Computed values

the elementary step Ru(C2H5)Cp(CO)2* → Ru(CH3CH)Cp(CO)2* + H* on the Ru(10-15) surface precovered with 8.9 CO species per nm² (supercell area of 1.69 nm²) was studied in r2SCAN+rVV10//rev-vdW-DF2 (remark: the same calculation in rev-vdW-DF2 missed its lab check on clean surfaces' barriers; any barrier to entering the layer is left out; the top lies below the separated reactants or products), where its E_TS − E(gas-phase reactant) equals -3.02 eV.